Simulation summary

Q: What does EV93 give for monoclinic La₂Ag₂O₅ [C2/m] (at 8 GPa)?
A: The DOS near EF (about ±0.2 eV) is 0.273 states/eV per atom.

Task: estimate the LDA result for Zr3Se2S [R32].
Answer: atomic volume 18.4 Å³/atom

Task: estimate the GAM result for TiCuAl2 [I-4m2].
Answer: DOS near EF (about ±0.2 eV) 0.757 states/eV per atom, mean carrier speed at the Fermi energy 3.696 10⁵ m/s, free-carrier plasma energy averaged over all directions 4.571 eV, intraband plasma frequency ωp (E ∥ ab) 4.254 eV, free-carrier plasma energy in the c direction 5.146 eV and directionally averaged resistivity–mean free path product 9.986 10⁻¹⁶ Ω m²

Task: estimate the r²SCAN result for orthorhombic Mo₂RhAg [Pmmm].
Answer: wavenumber of the lowest-lying optical phonon at the Brillouin zone centre (negative if imaginary) 101.1 cm⁻¹

Q: What does rVV10 give for monoclinic HfZrPt₂S₆Se₂ [Cm]?
A: The hole effective mass (harmonic mean over directions) is 0.807 m₀, the Hill-averaged shear modulus GH is 26.51 GPa, the Young's modulus (Voigt–Reuss–Hill average) is 66.00 GPa, the frequency of the highest optical mode at Γ in the computed cell is 316.2 cm⁻¹, the energy relative to the composition-weighted average of ZrPtS₃Se and HfPtS₃Se in their P3m1 forms is 0.160 meV/atom and the Voigt-Reuss-Hill Poisson ratio ν_VRH is 0.245.

Q: What does r²SCAN give for SrCaO2 [P4/nmm] (4 + 4 superlattice)?
A: The average κL at 300 K is 7.261 W/m·K, the phonon thermal conductivity perpendicular to the c-axis at 300 K is 7.804 W/m·K, the c-axis lattice thermal conductivity at 300 K is 6.176 W/m·K and the average lattice thermal conductivity of the isotopically pure crystal at 300 K is 7.294 W/m·K.

Q: What does HSE give for rhombohedral BiFeB₂O₆ [R3̄] (on the lattice of YFeB2O6)?
A: The wavenumber of the lowest-lying optical phonon at the Brillouin zone centre (negative if imaginary) is 118.6 cm⁻¹.

Q: What does HSE give for monoclinic Tl₄Pt₂S₂TeSe [Cm] (on the lattice of Cs4Pt2S2TeSe) (remark: doubtful)?
A: The calculated band-gap energy is 0.66 eV.

Q: What does r²SCAN give for monoclinic Be₃CdSe₂Te₂ [C2]?
A: The polycrystalline longitudinal sound velocity is 4.580 km/s, the polycrystalline shear wave velocity is 2.599 km/s and the Debye temperature from elastic constants is 305.1 K.

Q: What does GGA-PBEsol give for YGaCO [R-3m]?
A: The enthalpy of formation is -1.40 eV/atom.

Task: estimate the optPBE-vdW result for trigonal HgSnSe [P3m1] (remark: without LO-TO splitting).
Answer: highest-frequency Γ mode without LO–TO splitting 155 cm⁻¹

Task: estimate the WC result for monoclinic Cd₂GeSiAs₂P₂ [C2] (remark: doubtful: it includes the strain energy of another functional's geometry).
Answer: enthalpy of formation -0.10 eV/atom

Q: What does r²SCAN+D3(BJ) give for monoclinic PtCl₃I [C2/m] (-1.2% biaxial strain in the (001) plane)?
A: The atomic volume is 25.0 Å³/atom.

Q: What does r²SCAN give for SrMgC2O6 [R-3] (+2% biaxial strain in the (0001) plane)?
A: The atomic volume is 11.7 Å³/atom.

Q: What does GGA-PBEsol give for rhombohedral In₄AlN₂P₃ [R3m] (remark: without LO-TO splitting)?
A: The highest-frequency Γ mode without LO–TO splitting is 679 cm⁻¹.

Q: What does r²SCAN+D3(BJ)-ATM+SOC give for Rb2TlKH4 [Cmmm]?
A: The atomic volume is 23.0 Å³/atom.

Q: What does LDA give for tetragonal ordered Cd₀.₂₅Zn₀.₇₅Te [P4̄m2] (-1.6% biaxial strain in the (001) plane)?
A: The energy relative to the unstrained structure is 2.739 meV/atom and the half-trace of the in-plane stress tensor (compression negative) is -0.950 GPa.

Q: What does r²SCAN give for monoclinic Zn₃AsCl₃ [Pm]?
A: The hole effective mass (harmonic mean over directions) is 0.340 m₀.

Task: estimate the GGA-PBEsol result for MnRh [Pm-3m] (+0.8% biaxial strain in the (110) plane) (remark: without LO-TO splitting).
Answer: highest-frequency Γ mode without LO–TO splitting 232 cm⁻¹

Task: estimate the vdW-DF3-opt2 result for rhombohedral CuGePS [R3m].
Answer: enthalpy of formation -0.27 eV/atom

Q: What does LDA give for monoclinic antimony selenide bromide (SbSeBr) [P2₁/m]?
A: The enthalpy of formation is -0.56 eV/atom.

Task: estimate the BEEF-vdW result for tetragonal CaLaYZn [I4/mmm].
Answer: atomic volume 32.1 Å³/atom

Task: estimate the mBEEF result for rhombohedral Na₂SnGeCl₆ [R3].
Answer: hole effective mass (harmonic mean over directions) 2.939 m₀ and energy relative to the composition-weighted average of NaGeCl₃ and NaSnCl₃ in their R3c forms 2.200 meV/atom

Task: estimate the HSE result for orthorhombic CaAuAg [Imm2].
Answer: enthalpy of formation -0.49 eV/atom

Q: What does GGA-PBEsol give for orthorhombic Cu₃Al₅ [Pmm2]?
A: The electrical resistivity at 300 K is 6.3 μΩ-cm.

Task: estimate the r²SCAN result for rhombohedral CsNa₂BiBr₆ [R3] (+2.4% biaxial strain in the (0001) plane, other dimensions held).
Answer: ε(0) 8.9

Q: What does LAK give for orthorhombic InAl₄As₃Sb₂ [Imm2]?
A: The hole effective mass (harmonic mean over directions) is 0.246 m₀.

Q: What does GGA-PBEsol give for tetragonal Li₂BaTiO₄ [I4̄2m]?
A: The calculated minimum vertical band gap is 4.678 eV.

Q: What does PET-OMat-S (machine-learned potential) give for tetragonal RhPt₂Pd [P4/mmm]?
A: The bulk elastic modulus is 216 GPa.

Q: What does GGA-PBEsol give for CsSbTe2 [R3m]?
A: The bulk elastic modulus is 28 GPa.

Q: What does GGA-PBEsol give for MgCdPbZnSe4 [I-4] (-1% uniaxial strain along [110])?
A: The wavenumber of the lowest-lying optical phonon at the Brillouin zone centre (negative if imaginary) is 37.50 cm⁻¹, the one-third of the trace of the high-frequency dielectric tensor is 7.197 and the directionally averaged long-wavelength refractive index is 2.683.

Q: What does PET-OMat-S (machine-learned potential) give for orthorhombic Bi₂ZrO₅ [Cmc2₁]?
A: The wavenumber of the lowest-lying optical phonon at the Brillouin zone centre (negative if imaginary) is 52.68 cm⁻¹.